Task: estimate the PBEsol result for the Al solute atom at the (111) surface of Cu (Fm-3m, No. 225) (surface: unreconstructed (557), step type: A, terrace width: 12.4 Å, step length per Al: 7.6 Å, substitution site: mid-terrace Cu (top layer)).
Answer: vertical distance above the unrelaxed terrace plane 0.10 Å and closest Al-Cu contact 2.51 Å

Q: What does PBEsol give for adsorbed S* on the (111) facet of Ni (Fm-3m, No. 225) (S* on the fcc site in the middle of the terrace (CN = 3 to terrace Ni), one adsorbate per 7.3 Å step length, non-reconstructed (332) vicinal slab, 11.3 Å terraces, close-packed B-step with a triangular microfacet)?
A: The vertical distance above the unrelaxed terrace plane is 1.55 Å and the closest S-Ni contact is 2.11 Å.